- monoclinic ZrO2 (space group P21/c), N on O's site next to Y on Zr's site, charge +1, spin 1/2, on the O site with 3 Zr at a mean 2.09 Å, about C1 symmetry, nucleus: Zr with 7 O at 2.07 to 2.32 Å, 3.19 Å from the atom with the most spin: PBEsol on HSE06 geometries (remark: the isotropic part lacks core polarization) axial ⁹¹Zr hyperfine coupling b (A∥ = a + 2b) -2.26 MHz
- bare Si(001)-2×1, band of the antisymmetric Sn-H stretch of SnH2 bonded to Ge (one mode per cell) at the reacting site after the step SnH4(g) → SnH3* + H* (at neighbouring atoms of two dimers in one row (bare Si and bare Ge)), lateral cell size 2.4 nm²: DFT (PBEsol) (remark: the product may have lower forms) mean length of the stretching bonds 1.724 Å
- single Pt atom adsorbed on clean TiC(100): transition-state theory on RPBE with r2SCAN+rVV10's prefactor (remark: the same calculation in r2SCAN+rVV10 missed its lab check on barriers) rate per path of hopping in the easiest direction (25 °C) 49000 s⁻¹, rate per path of hopping in the easiest direction (100 °C) 1.2e+06 s⁻¹, rate per path of hopping in the easiest direction (250 °C) 4.7e+07 s⁻¹, rate per path of hopping in the easiest direction (400 °C) 3.6e+08 s⁻¹
- amorphous In-Ga-Zn oxide (In:Ga:Zn = 2:1:2), Zn atom (bonded to 4 O; 1.92 Å from the defect) at an O vacancy (charge +2; the missing O was bonded to 1 In and 3 Zn; nearest metals Zn at 1.9 Å, Zn at 2.4 Å, Zn at 2.4 Å, In at 2.6 Å and Zn at 3.1 Å): HSE06 on r2SCAN geometries (remark: such values missed their lab check; a learned potential made the glass) quadrupole coupling C_Q of ⁶⁷Zn 27.5 MHz
- bare, unpassivated NiSi(010) (space group No. 62, Pnma setting, b shortest), Cl atom (bonded to P, and to Ni of the surface; one of 2 alike) of intact adsorbed PCl3, at a coverage of 0.89/nm²: RPBE ΔSCF on r2SCAN+rVV10 geometries (remark: its lab check passed, but had no case like this; the thin slab distorts; the surface is metastable, as it has a lower form; at best metastable, as a reacted form is lower) core-level Cl 2p3/2 binding energy (from the Fermi level, calibrated to one measured line) 198.39 eV
- bare AlN(10-10), ordered monolayer of the amine C8H19N (R-NH2 → RNH2*, R = octyl), 4.32 molecules per nm², 2 per cell: rev-vdW-DF2 (remark: this kind of calculation missed its lab check; protons moved, so the layer isn't quite the equation's product) monolayer thickness (from the uncoated surface's top atom to the molecules', not counting H) 9.8 Å
- AlAs (space group F-43m), under a constant hydrostatic pressure of 4 GPa, in tension along [100], other stresses relaxed, stress and strain counted from the hydrostatic state: DFT (r2SCAN) strain enthalpy (at 1% tensile strain) 0.6 meV/atom, strain enthalpy (at 2.5% tensile strain) 3.6 meV/atom, strain enthalpy (at 5% tensile strain) 14.7 meV/atom, strain enthalpy (at 7.5% tensile strain) 33.8 meV/atom, strain enthalpy (at 10% tensile strain) 61.2 meV/atom, strain enthalpy (at 12.5% tensile strain) 97.3 meV/atom
- rutile SnO2 (space group P42/mnm), Cr on Sn's site, charge 0, spin 1, about D2h symmetry, nucleus: Sn with 6 O at 2.06 to 2.08 Å, 3.69 Å from the atom with the most spin, mean of 4 alike: hybrid DFT (HSE06) (remark: the isotropic part lacks core polarization) isotropic ¹¹⁹Sn hyperfine coupling a -27.1 MHz, axial ¹¹⁹Sn hyperfine coupling b (A∥ = a + 2b) -1.16 MHz
- pristine (110) surface of rutile GeO$_{2}$, ordered monolayer of the carboxylic acid C11H5F17O2 (R-COOH → RCOO* + H*, R = 1H,1H,2H,2H-perfluorodecyl, H* on a surface anion), surface density 2.8 molecules per nm², 1 in each cell: BEEF-vdW on rev-vdW-DF2 geometries (remark: this kind of calculation missed its lab check; sensitive to the slab's thickness; such changes were mostly too negative) change in work function on coating (the step in the vacuum level, with no band bending) -1.13 eV
- hexagonal Pd$_{2}$Si (space group P$\bar{6}$2m), Cl interstitial defect, ground-state interstitial configuration, 9 Pd + 2 Si nearest neighbours of Cl, Si host atoms displaced from ideal positions, μ_Cl from Cl$_{2}$ gas: r2SCAN+rVV10 on rescaled r2SCAN geometries (remark: not checked against measurements) solution energy (without zero-point energy) 2.09 eV, solution energy (with zero-point energy from r2SCAN) 2.11 eV
- zinc-blende BP, Ag incorporated on the B sublattice: G0W0 from r2SCAN + r2SCAN relaxation energies (remark: less sure for a partly filled d or f shell; not converged with the cell's size; not checked against measurements) transition level above valence band (+1/0) 0.71 eV, transition level above valence band (0/-1) 1.19 eV
- boron-assisted abstraction MoF$_{6}$* + B* → MoF$_{5}$* + BF* on Mo(110) precovered with 23.2 B per nm², simulation cell of 1.12 nm² in the surface plane: harmonic transition-state theory on RPBE//rev-vdW-DF2 (remark: the path's real top is probably higher; only an estimate, as no saddle converged) log10 of the forward rate constant in s⁻¹ (200 °C, per site at unit coverages) 13.0, log10 of the forward rate constant in s⁻¹ (300 °C, per site at unit coverages) 13.1, log10 of the forward rate constant in s⁻¹ (400 °C, per site at unit coverages) 13.1
- alpha-Al2O3 (space group R-3c), Hf on Al's site next to a vacancy of O, charge -1, spin 1, about C1 symmetry, nucleus: O with 4 Al at 1.85 to 2.08 Å, 3.24 Å from the atom with the most spin: hybrid DFT (HSE06) (remark: the ground state is unsure) isotropic ¹⁷O hyperfine coupling a -19.4 MHz, axial ¹⁷O hyperfine coupling b (A∥ = a + 2b) -2.88 MHz, quadrupole coupling eQVzz/h of ¹⁷O 2.31 MHz, field-gradient asymmetry η 0.67, net spin on the atom (in its Voronoi cell) 0.055 electrons, net s spin on the atom (in its PAW sphere) 0.004 electrons
- polar orthorhombic (Pca21) HfO$_{2}$ with Ce on 12.5% of the cation sites, biaxially strained (+2%) (001) film, single Hf$_{28}$Ce$_{4}$O$_{64}$ SQS, coherent polarization reversal, O-crossing path through Pbcm (cation planes traversed): HSE06 on r2SCAN+rVV10 geometries calculated band gap (at the transition state) 3.5 eV
- N$_{2}$H$_{4}$ on Rh(211) in the presence of preadsorbed Cp (1.7 × 10¹⁴ cm⁻²), simulation cell of 1.78 nm² in the surface plane: rev-vdW-DF2 (remark: the search may have missed a lower arrangement of the layer) net Bader charge on the adsorbate 0.21 e, work function change on adsorption -0.60 eV, highest harmonic wavenumber of the adsorbate 3406 cm-1
- H ingress at the Si-terminated (011) face of PtSi, axes b < a < c, the most weakly bound atom of an adsorbed layer of 10.1 H atoms/nm² (8 per cell), with the others left on the surface, from its most stable site up to 2.37 Å deep to that 2.37 to 4.73 Å deep, no tunneling: BEEF-vdW + harmonic transition-state theory on rescaled rev-vdW-DF2 geometries and vibrations (remark: not checked against measurements) log10 of the rate constant in s⁻¹ (200 °C) 8.3, log10 of the rate constant in s⁻¹ (300 °C) 9.1, log10 of the rate constant in s⁻¹ (400 °C) 9.7
- fluorine substituting for oxygen in amorphous indium gallium zinc oxide (In:Ga:Zn = 2:3:1), average over sites: HISS + transition-state theory with r2SCAN prefactors (remark: a learned potential made the glass; not checked against measurements; a lower hop is often missed; one hop doesn't show how mobile it is) log10 of the lowest-barrier hop's rate per second (charge +1, F moves to another place, at 100 °C) -9.8, log10 of the lowest-barrier hop's rate per second (charge +1, F moves to another place, at 250 °C) -3.2, log10 of the lowest-barrier hop's rate per second (charge +1, F moves to another place, at 400 °C) 0.4
- Si•(Si₂Ge) dangling bond near the HfO$_{2}$/SiO$_{2}$/Si$_{0.75}$Ge$_{0.25}$(001) interface with the Si$_{0.75}$Ge$_{0.25}$ held to the Si in-plane lattice, 0.4 Å into the Si0.75Ge0.25 from interface 1, the upper (001) face of Si0.75Ge0.25 against SiO2, total charge 0, reaction: Si-H + H2O → Si-OH + H2: HISS (remark: one path at one site in one model; the molecule starts bonded to another atom; not checked against measurements) energy of the initial state relative to the neutral passivated site alone and H2O in the gas -1.59 eV
- NbOI$_{2}$-type monolayer NbOI$_{2}$, biaxially strained by +1%, initialized in a polar state and then relaxed: HSE06 on r2SCAN+rVV10 geometries (remark: not checked against measurements) in-plane 2D polarization 142 pC/m, effective charge of a metal atom over its polar displacement 9.0 e
- Ir atom dissolved interstitially in amorphous InGaZnO$_{4}$, q = +3, E$_{F}$ = E$_{g}$/2 above the VBM, average of the lowest-energy sites of all cells: PBEsol on r2SCAN geometries (remark: not checked against measurements; a learned potential made the glass; charge or spin leaves the guest in some cells) solution energy (against bulk Ir) 0.14 eV, solution energy (against a free Ir atom) -8.23 eV
- a-In–Ga–Zn–O with cation ratio In:Ga:Zn = 1:3:6, O atom (bonded to 1 In and 3 Zn; 2.85 Å from the defect) at an O vacancy (charge +2; the missing O was bonded to 3 In and 1 Zn; nearest metals Zn at 2.4 Å, In at 2.4 Å, In at 2.5 Å, In at 2.7 Å and In at 2.9 Å): HSE06 on r2SCAN geometries (remark: such values missed their lab check; a learned potential made the glass; includes a lasting rearrangement of the glass) quadrupole coupling C_Q of ¹⁷O -2.31 MHz
- second intermediate in the aqueous cleavage of the Zr-O bond of ZrF3-OSi(OH)3 (a cluster model of a silicate of Zr) by HF, 3 further explicit waters, etchant at 1 mol/L, a path on which the metal first binds the new group; at this point: with the bond whole and a new group other than water on the metal: ωB97M-V/SMD//B3LYP-D4 Zr-O Wiberg bond order (bond to the leaving group) 0.32, intrinsic atomic orbital charge on the central Zr 1.92 e, intrinsic atomic orbital charge on the leaving O -0.86 e
- the aqueous cleavage of the Sn-O bond of Sn(CH3)2(OH)-OSn(OH)2CH3 (a cluster model of a tin-oxo resist) by acid hydrolysis with H3O⁺, 3 further explicit waters, etchant at 1 mol/L, hydrolysis: r2SCAN-D4/SMD//B3LYP-D4 (remark: this method missed its lab check; no saddle was found, so a constrained structure stands in for it; includes the metal's uptake of water; the metal may hold too few waters; forms with a further bridge, which can be much lower, were left out) Gibbs energy of the transition state relative to the separated reactants (Sn-O breaks, 25 °C) 1.4 kJ/mol
- gaseous MgCl(SMe), name: chloro(methanethiolato)magnesium: G0W0@ωB97X-D3(BJ)//ωB97X-D3(BJ) (remark: not checked against measurements) binding energy of occupied level 2 (counted from the highest, with levels of like energy grouped) 10.1 eV, binding energy of occupied level 3 (counted from the highest, with levels of like energy grouped) 11.6 eV, binding energy of occupied level 4 (counted from the highest, with levels of like energy grouped) 12.6 eV, binding energy of occupied level 5 (counted from the highest, with levels of like energy grouped) 12.9 eV, binding energy of occupied level 6 (counted from the highest, with levels of like energy grouped) 15.1 eV, binding energy of occupied level 7 (counted from the highest, with levels of like energy grouped) 19.9 eV
- (001)-oriented polar orthorhombic Hf$_{0.5}$Zr$_{0.5}$O$_{2}$ (space group Pca2_1) between short-circuited (110)-oriented tungsten electrodes, 8 cation planes thick, ordered alloy, bcc W strained to fit the film, abrupt single-domain model, polarization counted from cubic fluorite, with 1/2 O removed and 1/2 F added for each outermost cation at its top interface, at the bottom electrode: TASK on r2SCAN+rVV10 geometries (remark: the same calculation in r2SCAN+rVV10 missed its lab check; includes any change in the interface's bonding) change in the electron barrier on polarization switching (pointing away from the electrode minus toward it) -0.49 eV
- the reaction Co(CO)4* → Co(CO)3* + CO* on Al/Co-terminated CoAl(110) precovered with 2.2 CH3CH(CH2)CH3 per nm², 0.91 nm² cell: harmonic transition-state theory on RPBE//rev-vdW-DF2 (remark: it may split as it lands; may be too fast, as any rise to the separated fragments isn't counted) log10 of the forward rate constant in s⁻¹ (200 °C) 12.3, log10 of the forward rate constant in s⁻¹ (300 °C) 12.3, log10 of the forward rate constant in s⁻¹ (400 °C) 12.4
- 4H-SiC (space group P6$_{3}$mc), Cl–Be complex (Cl$_\text{C}$–Be$_\text{Si}$), 4H polytype, charge 0, spin 1/2, on the hexagonal site of C and the quasi-cubic site of Si, about C1 symmetry, nucleus: Si with 4 C at 1.88 to 1.89 Å and 1 Si at 2.63 Å, 2.63 Å from the atom with the most spin: hybrid DFT (HSE06) net spin on the atom (in its Voronoi cell) 0.058 electrons, net s spin on the atom (in its PAW sphere) 0.004 electrons, net p spin on the atom (in its PAW sphere) 0.003 electrons, net d spin on the atom (in its PAW sphere) 0.014 electrons
- solid Fe(C8H7F3NOS)2 (C8H7F3NOS has SMILES Cc1nc(C=C([O-])C(F)(F)F)sc1C), molecular crystal in the C2/c structure, primitive cell of 4 formula units: r2SCAN-D4//rev-vdW-DF2 (remark: the same calculation in rev-vdW-DF2 missed its lab check on differences between like compounds; melting and decomposition are ignored; this method overstates metal-organics' vapor pressures, on average over tenfold) log10 of the vapor pressure in Pa (25 °C) -6.9, log10 of the vapor pressure in Pa (150 °C) 0.8, log10 of the vapor pressure in Pa (200 °C) 2.7, log10 of the vapor pressure in Pa (250 °C) 4.3, sublimation temperature at a vapor pressure of 1 Torr 456 K
- elementary step Al(CH$_{3}$)$_{3}$Cl* + * → Al(CH$_{3}$)$_{3}$* + Cl* on Ru(0001): RPBE//rev-vdW-DF2 (remark: a bond is so stretched that an adsorbate may be little more than its pieces; only an estimate, as no saddle converged; the top lies below the separated reactants or products) activation barrier from the adsorbed reactant 0.27 eV
- galena (PbS) (space group Fm-3m), interstitial Au: r2SCAN+rVV10 with HSE06 band edges + a hydrogenic model with r2SCAN's band mass (remark: a lower state may be missing; spin-orbit coupling matters here, and is left out; less sure for a partly filled d or f shell; this method missed its lab check) transition level above valence band (+1/0) 0.80 eV, transition level below conduction band (+1/0) 0.00 eV
- hexagonal MoC (space group P$\bar{6}$m2), Bi diffusion by exchange with a vacancy, occupying the C lattice site, associated with a missing C atom: RPBE on r2SCAN geometries (remark: the same calculation in r2SCAN missed its lab check) activation energy of diffusion at a fixed vacancy concentration 3.08 eV
- a-In-Ga-O (cation ratio In:Ga = 1:5), O atom (bonded to 2 In and 2 Ga; 3.20 Å from the defect) at interstitial H (charge +1; as a hydroxyl; nearest metals Ga at 2.5 Å, Ga at 2.6 Å, In at 2.8 Å, Ga at 2.8 Å and Ga at 2.8 Å): DFT (r2SCAN) (remark: not checked against measurements; a learned potential made the glass; includes a lasting rearrangement of the glass; without the cell's charged background, about 0.2 eV higher per unit of positive charge; with the core hole its sign may differ) initial-state O 1s binding-energy shift (relative to its element's mean in the defect-free film) 0.25 eV, initial-state O 1s binding-energy shift (relative to the same atom without the defect) -0.39 eV